First-principles data

(0001)-oriented LaGaTe2 surface (No. 166) | r²SCAN+rVV10 | semilocal ionisation energy: 4.14 eV | semilocal electron affinity: 3.48 eV
(110)-oriented LiSi2N3 surface (No. 36), atoms: as cut | r²SCAN | semilocal ionisation energy: 5.45 eV | semilocal electron affinity: -0.30 eV
SrSnO2 (Pmmn), (100) surface, against: water | r²SCAN+rVV10 | semilocal ionisation energy: 4.52 eV | semilocal electron affinity: 3.19 eV
CdZn4S5 (R3m), (11-20) surface | r²SCAN+rVV10 | semilocal ionisation energy: 6.08 eV | semilocal electron affinity: 4.00 eV